Relaxed structures from a DFT study of Pd on Hf's site in HfZrO4 (P-1)

They can include metastable forms and reference structures, such as a clean host or a free molecule. Learned potentials proposed many of the starting structures, and made any amorphous part.

A periodic cell (Hf23O96PdZr24), relaxed in r2SCAN:
144
Lattice="4.2063 -10.4216 -5.2528 -4.2767 -10.3946 5.2606 -6.9153 -0.0147 -10.4522" pbc="T T T"
Zr -3.582 -10.625 -14.142
O -2.675 -9.26 -12.774
O -4.391 -11.371 -12.271
O -4.29 -6.113 -12.261
Zr -0.971 -10.154 -12.001
Hf -3.16 -12.812 -11.558
Hf -3.143 -7.669 -11.565
O -4.866 -13.912 -11.251
O -4.899 -8.691 -11.252
O -6.669 -16.909 -10.577
O -6.731 -11.721 -10.564
O -1.607 -11.688 -10.586
O -6.706 -6.501 -10.568
O -6.699 -1.282 -10.565
O -2.033 -9.125 -10.296
O -3.898 -6.968 -9.652
Pd -5.557 -18.331 -9.617
O -3.917 -12.171 -9.648
Hf -5.636 -13.253 -9.368
Hf -5.613 -8.043 -9.373
Hf -0.472 -8.031 -9.373
Hf -5.602 -2.831 -9.369
Zr -2.704 -5.45 -8.962
Zr -7.842 -15.895 -8.909
Zr -2.716 -15.82 -8.922
Zr -7.855 -10.652 -8.927
Zr -2.715 -10.648 -8.943
Zr -7.823 -5.438 -8.937
O -4.469 -14.771 -8.659
O -4.45 -9.556 -8.657
O 0.695 -9.539 -8.666
O -4.426 -4.335 -8.667
O -6.297 -17.128 -7.984
O -1.131 -11.78 -7.967
O -6.228 -6.568 -7.955
O -1.118 -6.567 -7.974
O -6.237 -1.398 -7.951
O -6.276 -11.793 -7.949
O -6.763 -14.302 -7.714
O -1.64 -14.266 -7.734
O -6.75 -9.066 -7.716
O -1.612 -9.065 -7.712
O -6.736 -3.871 -7.715
O 1.691 -11.309 -7.057
O -3.441 -16.49 -7.018
O -8.577 -11.294 -7.004
O -3.437 -11.298 -7.02
O -8.544 -6.105 -7.023
O -3.415 -6.082 -7.026
Zr -0.034 -10.201 -6.754
Zr -5.181 -15.423 -6.737
Zr -5.161 -10.201 -6.737
Zr -5.136 -4.971 -6.745
Hf -2.288 -18.01 -6.313
Hf -7.4 -12.814 -6.302
Hf -2.276 -12.812 -6.31
Hf -7.314 -7.575 -6.331
Hf -2.252 -7.6 -6.317
O -4.003 -19.078 -6.01
O -9.122 -13.879 -6.014
O -4.002 -13.89 -6.031
O -9.061 -8.689 -6.028
O -3.972 -8.674 -6.029
O 1.177 -8.694 -6.044
O -3.958 -3.448 -6.047
O -0.681 -6.489 -5.355
O -5.856 -16.897 -5.34
O -0.71 -16.898 -5.343
O -5.851 -11.682 -5.331
O -0.706 -11.697 -5.349
O -5.802 -6.473 -5.331
O -6.318 -14.336 -5.099
O -1.177 -14.338 -5.12
O -6.286 -9.12 -5.108
O -1.152 -9.134 -5.112
O -6.265 -3.919 -5.098
O -1.153 -3.927 -5.129
O 2.134 -6.946 -4.463
O -3.034 -17.346 -4.415
O -3.034 -12.15 -4.422
O -8.172 -12.136 -4.416
O 2.109 -12.144 -4.446
O -8.06 -6.946 -4.419
O -3.002 -6.946 -4.418
O -2.998 -1.718 -4.449
Hf 0.401 -13.216 -4.153
Hf -4.759 -13.219 -4.128
Hf -4.719 -8.02 -4.122
Hf 0.411 -8.03 -4.147
Hf -4.702 -2.804 -4.139
Zr -1.843 -15.832 -3.707
Zr -7.014 -10.589 -3.71
Zr -1.831 -10.638 -3.708
Zr -1.806 -5.426 -3.714
O 1.573 -14.738 -3.451
O -3.576 -14.729 -3.421
O -3.555 -9.53 -3.422
O 1.57 -9.537 -3.435
O -8.771 -9.436 -3.439
O -3.538 -4.321 -3.432
O -0.261 -16.978 -2.729
O -0.258 -11.77 -2.736
O -5.4 -11.743 -2.73
O -5.344 -6.554 -2.712
O -0.219 -6.569 -2.739
O -0.764 -19.476 -2.471
O -0.735 -14.257 -2.503
O -5.883 -14.239 -2.481
O -0.738 -9.059 -2.497
O -5.867 -9.042 -2.482
O -0.704 -3.854 -2.503
O -2.564 -16.485 -1.786
O -7.717 -11.252 -1.821
O -2.558 -11.292 -1.789
O -2.525 -6.077 -1.792
Zr -4.302 -15.381 -1.506
Zr 0.863 -15.378 -1.545
Zr -4.285 -10.184 -1.508
Zr 0.847 -10.202 -1.525
Zr -4.255 -4.982 -1.503
Zr 0.887 -4.992 -1.535
Hf -1.399 -18.003 -1.079
Hf -6.525 -12.758 -1.089
Hf -1.382 -12.806 -1.083
Hf -1.362 -7.598 -1.085
Hf -1.349 -2.389 -1.077
O -3.099 -13.876 -0.79
O -3.083 -8.67 -0.79
O -3.063 -3.463 -0.798
O -4.946 -11.681 -0.101
O -0.288 -14.365 0.112
O -5.4 -9.121 0.147
O -0.288 -9.139 0.123
O -0.247 -3.924 0.109
O -0.268 -19.484 0.168
O -2.14 -12.146 0.818
O -2.113 -6.939 0.813
Hf -3.85 -13.234 1.107
Hf -3.827 -8.014 1.111
Zr -6.069 -10.622 1.546
O -2.669 -14.742 1.814
O -2.659 -9.519 1.84
O -4.479 -11.758 2.525
Zr -3.403 -10.205 3.746

A periodic cell (Hf23O96PdZr24, charge -4), relaxed in r2SCAN:
144
Lattice="4.2063 -10.4216 -5.2528 -4.2767 -10.3946 5.2606 -6.9153 -0.0147 -10.4522" pbc="T T T"
Zr -3.512 -10.563 -14.203
O -2.616 -9.201 -12.812
O -4.349 -11.333 -12.27
O -4.397 -6.177 -12.276
Zr -0.931 -10.178 -11.95
Hf -3.158 -12.798 -11.562
Hf -3.103 -7.618 -11.584
O -4.882 -13.851 -11.257
O -4.871 -8.687 -11.25
O -6.719 -11.666 -10.561
O -1.587 -11.715 -10.555
O -6.703 -6.492 -10.572
O -6.648 -1.348 -10.561
O -2.022 -9.13 -10.289
O -3.904 -12.132 -9.651
O -3.885 -6.951 -9.659
Hf -5.608 -8.028 -9.365
Hf -0.453 -8.029 -9.353
Hf -5.587 -2.81 -9.366
Hf -5.624 -13.223 -9.344
Zr -2.732 -15.868 -8.966
Zr -7.802 -15.909 -8.923
Zr -7.863 -10.632 -8.946
Zr -2.697 -10.639 -8.925
Zr -7.817 -5.417 -8.93
Zr -2.687 -5.448 -8.944
O 0.689 -9.578 -8.683
O -4.416 -4.354 -8.671
O -4.451 -14.713 -8.637
O -4.415 -9.52 -8.647
O -6.237 -11.753 -7.95
O -1.116 -11.766 -7.961
O -6.237 -6.565 -7.978
O -1.092 -6.566 -7.945
O -6.192 -1.372 -7.936
O -6.358 -16.864 -7.791
O -6.77 -14.222 -7.713
O -1.595 -14.231 -7.712
O -6.731 -9.074 -7.723
O -1.595 -9.054 -7.705
O -6.713 -3.834 -7.727
O -3.429 -16.483 -7.004
O -8.555 -11.275 -7.03
O -3.418 -11.284 -7.011
O 1.712 -11.281 -7.038
O -3.392 -6.088 -7.023
O -8.458 -5.91 -6.984
Zr -5.202 -15.435 -6.754
O -9.36 -8.359 -6.845
Zr -5.166 -10.174 -6.731
Zr -0.008 -10.185 -6.745
Zr -5.147 -4.999 -6.74
Hf -2.278 -18.007 -6.315
Hf -7.391 -12.782 -6.308
Hf -2.262 -12.802 -6.303
Hf -7.496 -7.58 -6.306
Hf -2.224 -7.595 -6.303
O 1.089 -8.607 -6.093
O -3.977 -19.077 -5.955
O -9.102 -13.879 -6.016
O -3.971 -13.864 -6.02
O -3.916 -8.681 -6.031
O -3.932 -3.495 -6.016
O -5.813 -11.703 -5.352
O -5.688 -6.479 -5.364
O -5.81 -16.91 -5.268
O -0.701 -16.899 -5.349
O -0.688 -11.685 -5.338
O -0.671 -6.474 -5.339
O -6.301 -14.353 -5.102
O -1.159 -14.334 -5.106
O -6.204 -9.135 -5.104
O -1.162 -9.142 -5.094
O -6.267 -3.92 -5.105
O -1.117 -3.941 -5.109
Pd -9.249 -8.841 -4.843
O -8.008 -6.846 -4.484
O -3.009 -17.351 -4.397
O -8.115 -12.184 -4.377
O -3.005 -12.15 -4.394
O 2.136 -12.139 -4.433
O -2.966 -6.954 -4.396
O 2.117 -6.967 -4.438
O -2.964 -1.775 -4.392
Hf 0.429 -8.024 -4.154
Hf -4.74 -13.223 -4.138
Hf 0.43 -13.208 -4.147
Hf -4.715 -8.007 -4.143
Hf -4.699 -2.819 -4.125
Zr -1.819 -15.839 -3.697
Zr -6.976 -10.61 -3.664
Zr -1.813 -10.629 -3.69
Zr -1.79 -5.422 -3.698
O 1.555 -14.748 -3.479
O 1.566 -9.548 -3.454
O -3.563 -14.728 -3.425
O -3.539 -9.539 -3.424
O -3.53 -4.343 -3.423
O -8.57 -9.574 -3.157
O -0.252 -16.948 -2.761
O -5.343 -11.762 -2.711
O -0.234 -11.771 -2.728
O -0.237 -6.574 -2.734
O -5.329 -6.548 -2.712
O -0.81 -19.443 -2.603
O -5.868 -14.252 -2.478
O -0.732 -14.249 -2.484
O -0.726 -9.055 -2.484
O -5.831 -9.032 -2.48
O -0.7 -3.857 -2.494
O -2.569 -16.479 -1.798
O -2.502 -6.04 -1.756
O -7.639 -11.312 -1.696
O -2.518 -11.258 -1.747
Zr -4.268 -15.39 -1.505
Zr 0.844 -15.389 -1.498
Zr -4.264 -10.168 -1.495
Zr 0.89 -10.181 -1.531
Zr -4.253 -4.971 -1.494
Zr 0.898 -4.989 -1.533
Hf -1.338 -18.011 -1.066
Hf -6.49 -12.797 -1.051
Hf -1.351 -12.803 -1.065
Hf -1.349 -7.589 -1.082
Hf -1.321 -2.369 -1.066
O -3.091 -13.855 -0.804
O -3.102 -8.592 -0.846
O -3.057 -3.438 -0.804
O 0.047 -16.759 -0.186
O -0.621 -19.678 -0.079
O -4.919 -11.688 -0.087
O -0.262 -14.28 0.14
O -5.4 -9.126 0.103
O -0.276 -9.108 0.12
O -0.239 -3.927 0.117
O -2.071 -12.233 0.846
O -2.072 -6.972 0.856
Hf -3.82 -13.237 1.12
Hf -3.796 -8.035 1.135
Zr -6.047 -10.617 1.534
O -2.793 -9.754 1.543
O -2.675 -14.761 1.807
O -4.498 -11.785 2.529
Zr -3.412 -10.158 3.679

A periodic cell (Hf23O96PdZr24, charge -3, atomic moments summing to 1 μB), relaxed in r2SCAN:
144
Lattice="4.2063 -10.4216 -5.2528 -4.2767 -10.3946 5.2606 -6.9153 -0.0147 -10.4522" pbc="T T T"
Zr -3.543 -10.585 -14.21
O -2.672 -9.177 -12.857
O -4.353 -11.328 -12.265
O -4.409 -6.151 -12.266
Zr -0.888 -10.185 -12.061
Hf -3.151 -12.794 -11.564
Hf -3.133 -7.601 -11.554
O -4.87 -13.872 -11.25
O -4.875 -8.678 -11.246
O -6.715 -11.667 -10.557
O -1.568 -11.685 -10.595
O -6.709 -6.491 -10.555
O -6.621 -1.325 -10.553
O -2.015 -9.119 -10.334
O -3.886 -12.141 -9.651
O -3.881 -6.954 -9.653
Hf -5.614 -8.026 -9.355
Hf -0.456 -8.037 -9.383
Hf -5.577 -2.829 -9.361
Hf -5.616 -13.216 -9.349
Zr -2.71 -15.847 -8.952
Zr -2.685 -10.624 -8.957
Zr -7.861 -15.853 -8.94
Zr -7.849 -10.624 -8.913
Zr -7.824 -5.431 -8.91
Zr -2.675 -5.446 -8.941
Pd -5.374 -18.375 -8.668
O -4.453 -14.737 -8.65
O 0.708 -9.555 -8.675
O -4.41 -9.523 -8.66
O -4.422 -4.377 -8.666
O -1.109 -11.759 -7.978
O -6.228 -11.738 -7.953
O -1.089 -6.577 -7.956
O -6.243 -6.565 -7.948
O -6.225 -1.398 -7.94
O -6.41 -16.769 -7.791
O -6.761 -14.198 -7.714
O -1.599 -14.232 -7.721
O -6.715 -9.058 -7.73
O -1.595 -9.055 -7.726
O -6.721 -3.861 -7.712
O -3.412 -16.452 -6.986
O -8.549 -11.296 -6.996
O -3.406 -11.271 -7.023
O 1.714 -11.283 -7.04
O -3.389 -6.087 -7.02
O -8.533 -6.03 -6.986
Zr -0.006 -10.177 -6.751
Zr -5.183 -15.392 -6.733
Zr -5.157 -10.181 -6.746
Zr -5.141 -4.998 -6.736
Hf -2.273 -17.997 -6.322
Hf -7.394 -12.795 -6.299
Hf -2.252 -12.787 -6.316
Hf -7.45 -7.604 -6.262
Hf -2.231 -7.599 -6.31
O -9.086 -8.667 -6.243
O 1.119 -8.63 -6.07
O -3.938 -19.117 -5.995
O -9.111 -13.887 -6.013
O -3.968 -13.842 -6.03
O -3.945 -8.671 -6.031
O -3.931 -3.475 -6.031
O -0.701 -16.891 -5.351
O -5.808 -16.904 -5.288
O -5.802 -11.699 -5.341
O -0.681 -11.681 -5.346
O -5.709 -6.467 -5.338
O -0.679 -6.477 -5.343
O -6.278 -14.358 -5.099
O -1.155 -14.329 -5.107
O -6.268 -9.143 -5.113
O -1.167 -9.135 -5.107
O -6.259 -3.911 -5.102
O -1.119 -3.931 -5.11
O -3.012 -17.354 -4.414
O -8.07 -12.269 -4.364
O -2.997 -12.148 -4.404
O 2.135 -12.138 -4.442
O -2.979 -6.955 -4.401
O 2.102 -6.952 -4.431
O -7.962 -6.942 -4.393
O -2.955 -1.757 -4.404
Hf -4.722 -13.226 -4.133
Hf 0.427 -13.212 -4.147
Hf -4.728 -8.007 -4.143
Hf 0.419 -8.025 -4.149
Hf -4.691 -2.802 -4.138
Zr -1.815 -15.845 -3.695
Zr -6.941 -10.653 -3.693
Zr -1.813 -10.625 -3.699
Zr -1.8 -5.423 -3.703
O 1.567 -14.735 -3.455
O -8.713 -9.841 -3.493
O 1.555 -9.554 -3.459
O -3.554 -14.736 -3.428
O -3.551 -9.535 -3.432
O -3.531 -4.329 -3.429
O -0.233 -16.963 -2.753
O -5.32 -11.784 -2.7
O -0.237 -11.768 -2.728
O -0.239 -6.565 -2.731
O -5.324 -6.55 -2.706
O -0.759 -19.434 -2.562
O -5.86 -14.264 -2.474
O -0.738 -14.248 -2.486
O -5.854 -9.042 -2.496
O -0.729 -9.05 -2.488
O -0.715 -3.842 -2.493
O -2.561 -16.489 -1.8
O -2.53 -11.261 -1.771
O -2.515 -6.054 -1.77
O -7.617 -11.288 -1.726
Zr -4.26 -15.395 -1.5
Zr 0.835 -15.38 -1.496
Zr -4.271 -10.174 -1.51
Zr 0.885 -10.181 -1.527
Zr -4.247 -4.961 -1.496
Zr 0.876 -4.984 -1.522
Hf -6.481 -12.8 -1.053
Hf -1.357 -12.785 -1.068
Hf -1.352 -7.587 -1.077
Hf -1.311 -2.363 -1.068
Hf -1.333 -18.013 -1.04
O -3.086 -13.857 -0.795
O -3.084 -8.637 -0.823
O -3.046 -3.44 -0.801
O 0.034 -16.736 -0.176
O -4.919 -11.674 -0.086
O -0.509 -19.653 -0.033
O -0.28 -14.253 0.144
O -5.39 -9.122 0.111
O -0.276 -9.11 0.124
O -0.245 -3.925 0.126
O -2.113 -12.151 0.828
O -2.097 -6.949 0.835
Hf -3.836 -13.208 1.121
Hf -3.825 -8.018 1.103
Zr -6.037 -10.612 1.551
O -2.698 -9.585 1.733
O -2.688 -14.722 1.816
O -4.479 -11.757 2.531
Zr -3.38 -10.114 3.768

A periodic cell (Hf23O96PdZr24, charge -1, atomic moments summing to 1 μB), relaxed in r2SCAN:
144
Lattice="4.2063 -10.4216 -5.2528 -4.2767 -10.3946 5.2606 -6.9153 -0.0147 -10.4522" pbc="T T T"
Zr -3.559 -10.604 -14.145
O -2.653 -9.248 -12.782
O -4.377 -11.359 -12.266
O -4.306 -6.119 -12.263
Zr -0.93 -10.169 -12.014
Hf -3.154 -12.809 -11.555
Hf -3.13 -7.659 -11.576
O -4.89 -8.685 -11.25
O -4.866 -13.899 -11.248
O -6.725 -11.693 -10.556
O -1.593 -11.7 -10.58
O -6.703 -6.497 -10.559
O -6.677 -1.278 -10.553
O -2.025 -9.126 -10.295
O -3.891 -6.967 -9.654
Pd -5.552 -18.311 -9.607
O -3.909 -12.161 -9.648
Hf -5.631 -13.241 -9.359
Hf -5.607 -8.04 -9.365
Hf -0.467 -8.034 -9.373
Hf -5.593 -2.834 -9.361
Zr -2.697 -5.455 -8.958
Zr -7.847 -15.88 -8.926
Zr -2.711 -15.826 -8.927
Zr -7.851 -10.641 -8.913
Zr -2.704 -10.644 -8.944
Zr -7.826 -5.438 -8.922
O -4.464 -14.763 -8.66
O -4.439 -9.551 -8.652
O 0.699 -9.544 -8.666
O -4.425 -4.349 -8.663
O -6.308 -17.066 -7.97
O -1.124 -11.778 -7.963
O -1.111 -6.572 -7.972
O -6.267 -11.782 -7.944
O -6.234 -6.571 -7.946
O -6.232 -1.405 -7.943
O -6.762 -14.286 -7.708
O -1.629 -14.261 -7.729
O -6.74 -9.063 -7.709
O -1.605 -9.066 -7.71
O -6.732 -3.874 -7.708
O -3.437 -16.487 -7.016
O -8.573 -11.294 -6.993
O -3.43 -11.295 -7.017
O 1.702 -11.298 -7.042
O -8.555 -6.098 -7.008
O -3.41 -6.091 -7.025
Zr -5.188 -15.429 -6.746
Zr -5.161 -10.2 -6.728
Zr -0.027 -10.197 -6.748
Zr -5.133 -4.977 -6.739
Hf -2.283 -18.008 -6.316
Hf -7.398 -12.811 -6.294
Hf -2.273 -12.811 -6.309
Hf -7.328 -7.576 -6.31
Hf -2.246 -7.601 -6.313
O -3.99 -19.079 -6.005
O -9.121 -13.882 -6.01
O -3.993 -13.891 -6.032
O -9.043 -8.699 -6.035
O -3.961 -8.678 -6.024
O 1.161 -8.683 -6.042
O -3.941 -3.468 -6.029
O -0.71 -16.897 -5.352
O -0.682 -6.489 -5.35
O -5.845 -16.904 -5.334
O -5.833 -11.696 -5.333
O -0.699 -11.695 -5.344
O -5.774 -6.475 -5.332
O -6.309 -14.348 -5.098
O -1.168 -14.336 -5.116
O -6.274 -9.13 -5.098
O -1.159 -9.139 -5.106
O -6.261 -3.922 -5.095
O -1.136 -3.932 -5.115
O -3.028 -17.346 -4.418
O -8.142 -12.179 -4.395
O -3.025 -12.154 -4.417
O 2.122 -12.137 -4.437
O -2.995 -6.95 -4.411
O -8.029 -6.94 -4.409
O 2.105 -6.944 -4.447
O -2.976 -1.741 -4.415
Hf 0.412 -13.21 -4.15
Hf -4.752 -13.223 -4.128
Hf -4.719 -8.024 -4.121
Hf 0.411 -8.031 -4.142
Hf -4.697 -2.805 -4.134
Zr -1.839 -15.833 -3.71
Zr -7.004 -10.611 -3.677
Zr -1.826 -10.639 -3.702
Zr -1.801 -5.428 -3.706
O 1.571 -14.736 -3.457
O -3.572 -14.729 -3.42
O -8.701 -9.584 -3.38
O -3.55 -9.534 -3.418
O 1.574 -9.538 -3.435
O -3.534 -4.329 -3.425
O -0.264 -16.973 -2.755
O -5.364 -11.764 -2.708
O -0.248 -11.767 -2.729
O -5.338 -6.553 -2.711
O -0.224 -6.569 -2.73
O -0.76 -19.466 -2.478
O -5.878 -14.255 -2.476
O -0.74 -14.251 -2.497
O -0.734 -9.058 -2.489
O -5.852 -9.045 -2.472
O -0.704 -3.85 -2.493
O -2.574 -16.489 -1.799
O -7.672 -11.291 -1.759
O -2.547 -11.281 -1.781
O -2.521 -6.075 -1.782
Zr -4.291 -15.385 -1.501
Zr 0.843 -15.362 -1.532
Zr -4.28 -10.187 -1.5
Zr 0.861 -10.194 -1.52
Zr -4.249 -4.976 -1.498
Zr 0.89 -4.993 -1.529
Hf -1.394 -17.99 -1.074
Hf -6.5 -12.782 -1.065
Hf -1.374 -12.795 -1.071
Hf -1.356 -7.597 -1.076
Hf -1.334 -2.38 -1.065
O -3.094 -13.87 -0.786
O -3.08 -8.666 -0.789
O -3.055 -3.453 -0.798
O 0.086 -16.773 -0.189
O -4.933 -11.681 -0.081
O -0.3 -19.487 0.14
O -0.29 -14.293 0.131
O -5.396 -9.122 0.148
O -0.283 -9.127 0.131
O -0.245 -3.923 0.12
O -2.137 -12.133 0.825
O -2.11 -6.939 0.819
Hf -3.842 -13.227 1.12
Hf -3.828 -8.013 1.113
Zr -6.06 -10.621 1.556
O -2.671 -14.734 1.819
O -2.66 -9.518 1.838
O -4.473 -11.754 2.538
Zr -3.395 -10.177 3.764

A periodic cell (Hf11O48PdZr12, charge -4), relaxed in r2SCAN with forces of up to 0.15 eV/Å left:
72
Lattice="-6.0065 5.1987 -5.2178 -6.0416 -5.2094 -5.2139 -3.3502 0.0228 10.493" pbc="T T T"
O -8.569 -0.926 -7.033
Zr -10.251 0.313 -6.776
Hf -7.338 -2.369 -6.331
Hf -7.332 2.847 -6.291
O -9.017 1.743 -5.923
O -6.589 -4.038 -5.344
O -10.935 -1.229 -5.324
O -6.239 1.319 -5.079
O -11.332 1.336 -5.017
O -8.133 -1.74 -4.401
O -8.056 3.506 -4.392
Hf -9.827 -2.807 -4.155
Hf -9.76 2.405 -4.071
Zr -6.853 -0.278 -3.697
Zr -12.045 -0.187 -3.702
O -8.587 0.893 -3.384
O -10.461 -1.347 -2.72
O -5.287 3.856 -2.708
O -5.422 -1.259 -2.569
O -10.908 1.348 -2.475
O -5.832 1.401 -2.493
O -6.053 -3.962 -2.197
O -7.715 -0.901 -1.768
O -2.509 -0.864 -1.813
O -12.741 -0.803 -1.761
O -7.644 4.313 -1.773
Zr -9.365 0.246 -1.496
Zr -4.258 0.203 -1.542
Hf -6.457 -2.355 -1.056
Hf -6.443 2.847 -1.082
O -8.264 -3.38 -0.806
O -8.162 1.758 -0.794
O -3.108 1.796 -0.847
O -10.031 -1.268 -0.1
O -4.859 -1.25 -0.042
O -10.491 1.301 0.135
O -5.385 1.288 0.109
O -12.345 -1.707 0.843
O -7.199 -1.749 0.875
O -7.141 3.404 0.861
Hf -8.943 -2.816 1.108
Hf -8.932 2.429 1.095
Zr -6.022 -0.183 1.539
Zr -0.813 -0.122 1.522
O -7.869 -4.484 1.595
Zr -11.142 -0.201 1.582
O -7.78 0.869 1.764
O -2.645 0.893 1.793
O -12.568 1.062 2.096
O -9.549 -1.299 2.5
O -4.456 -1.34 2.538
O -9.567 3.875 2.53
O -10.094 -3.768 2.654
O -4.939 1.399 2.715
O -9.999 1.407 2.795
O -6.676 -0.679 3.478
Zr -8.512 -4.919 3.697
Zr -3.336 0.249 3.725
O -7.4 -3.216 3.76
Zr -8.48 0.26 3.764
Hf -5.694 -2.349 4.148
Hf -5.558 2.858 4.147
O -7.297 1.829 4.419
O -3.872 -1.229 5.129
O -9.285 -1.123 5.063
O -9.097 3.901 5.13
O -4.525 1.304 5.311
O -6.222 -1.689 5.957
Pd -8.092 -3.814 6.084
Hf -8.045 2.445 6.349
Zr -5.168 -0.244 6.71
O -6.901 0.888 7.018

A periodic cell (Hf11O48PdZr12, charge -4), relaxed in r2SCAN with forces of up to 0.19 eV/Å left:
72
Lattice="-6.0065 5.1987 -5.2178 -6.0416 -5.2094 -5.2139 -3.3502 0.0228 10.493" pbc="T T T"
O -8.623 -0.999 -7.05
Zr -10.239 0.276 -6.816
Hf -7.427 -2.477 -6.288
Hf -7.293 2.82 -6.252
O -9.014 1.734 -5.985
O -10.941 -1.266 -5.303
O -6.46 -4.016 -5.24
O -11.348 1.31 -5.034
O -6.241 1.426 -5.022
O -8.056 3.489 -4.38
O -8.14 -1.855 -4.266
Hf -9.854 -2.828 -4.09
Hf -9.763 2.391 -4.09
Zr -12.048 -0.21 -3.679
Zr -6.903 -0.254 -3.638
O -8.617 0.878 -3.375
O -10.474 -1.353 -2.693
O -5.32 3.828 -2.713
O -5.439 -1.268 -2.472
O -10.918 1.343 -2.459
O -5.807 1.365 -2.455
O -5.992 -3.971 -2.324
O -12.77 -0.894 -1.775
O -7.631 4.302 -1.755
O -7.722 -0.912 -1.713
O -2.473 -0.853 -1.748
Zr -9.372 0.218 -1.463
Zr -4.254 0.174 -1.486
Zr -14.493 0.282 -1.43
Hf -6.454 -2.419 -1.054
Hf -6.44 2.833 -1.064
O -8.238 -3.434 -0.803
O -8.159 1.74 -0.773
O -3.141 1.768 -0.775
O -10.04 -1.291 -0.094
O -4.851 -1.294 -0.013
O -5.406 1.25 0.138
O -10.45 1.264 0.163
O -12.332 -1.755 0.826
O -7.202 -1.773 0.863
O -7.168 3.424 0.862
Hf -8.959 -2.81 1.108
Hf -8.92 2.39 1.134
Zr -6.001 -0.242 1.543
Zr -0.818 -0.118 1.513
Zr -11.213 -0.205 1.609
O -7.814 -4.388 1.733
O -2.669 0.819 1.793
O -7.75 0.856 1.802
O -12.875 0.788 1.874
O -9.544 -1.368 2.494
O -4.398 -1.375 2.546
O -9.524 3.848 2.574
O -10.06 -3.823 2.725
O -4.937 1.364 2.749
O -10.051 1.368 2.805
O -6.64 -0.82 3.433
Zr -3.326 0.205 3.73
Zr -8.443 0.213 3.765
O -7.216 -3.509 4.223
Hf -5.599 -2.405 4.217
Hf -5.566 2.83 4.165
O -7.276 1.761 4.46
O -9.776 -0.87 4.918
O -3.862 -1.26 5.151
O -9.043 3.974 5.186
O -4.496 1.269 5.354
Pd -8.073 -1.531 5.775
O -6.051 -1.809 6.116
Hf -8.022 2.403 6.391
Zr -5.092 -0.225 6.798
O -6.804 0.935 7.137

A periodic cell (Hf11O48PdZr12), relaxed in HSE06 with forces of up to 0.18 eV/Å left:
72
Lattice="-6.0065 5.1987 -5.2178 -6.0416 -5.2094 -5.2139 -3.3502 0.0228 10.493" pbc="T T T"
O -8.583 -0.859 -7.074
Zr -10.307 0.26 -6.723
Hf -7.385 -2.368 -6.318
Hf -7.354 2.807 -6.289
O -9.062 1.718 -5.992
O -10.941 -1.26 -5.318
O -6.246 1.232 -5.105
O -6.226 -3.874 -5.043
O -11.359 1.289 -5.009
O -8.122 -1.697 -4.461
O -8.082 3.49 -4.413
Hf -9.836 -2.813 -4.117
Hf -9.77 2.376 -4.095
Zr -6.885 -0.281 -3.676
Zr -12.052 -0.212 -3.659
O -8.595 0.871 -3.368
O -5.346 -1.52 -2.78
O -10.476 -1.345 -2.7
O -5.337 3.805 -2.717
O -5.802 1.285 -2.471
O -10.914 1.346 -2.429
O -5.99 -4.06 -2.27
O -12.788 -0.862 -1.755
O -7.631 -0.912 -1.798
O -2.512 -0.883 -1.811
O -7.698 4.257 -1.806
Zr -9.338 0.213 -1.481
Zr -4.226 0.194 -1.503
Zr -14.517 0.206 -1.448
Hf -6.458 -2.445 -1.075
Hf -6.453 2.814 -1.071
O -3.039 1.716 -0.805
O -8.22 -3.474 -0.733
O -8.161 1.704 -0.744
O -4.903 -1.271 -0.116
O -10.051 -1.245 -0.072
O -5.347 1.276 0.142
O -10.489 1.296 0.159
O -12.374 -1.703 0.846
O -7.228 -1.712 0.827
O -7.206 3.502 0.825
Hf -8.947 -2.788 1.143
Hf -8.921 2.402 1.13
Zr -11.225 -0.162 1.547
Zr -6.023 -0.225 1.527
Zr -0.861 -0.187 1.566
O -2.603 0.908 1.833
O -12.974 1.001 1.82
O -7.754 -4.287 1.893
O -7.724 0.904 1.85
O -9.618 -1.312 2.538
O -4.45 -1.336 2.51
O -9.553 3.888 2.548
O -10.079 -3.848 2.808
O -10.05 1.374 2.767
O -4.918 1.354 2.762
O -6.759 -0.88 3.437
Zr -3.33 0.244 3.727
Zr -8.458 0.252 3.721
Hf -5.516 -2.352 4.146
Hf -5.558 2.833 4.174
O -7.267 -3.468 4.466
O -7.286 1.749 4.46
O -9.062 -1.274 5.141
O -4.01 -1.245 5.144
O -9.131 3.961 5.163
O -4.486 1.298 5.397
Pd -7.966 -2.693 6.094
O -6.282 -1.716 6.054
Hf -8.041 2.388 6.361
Zr -5.129 -0.182 6.801
O -6.858 0.879 7.077
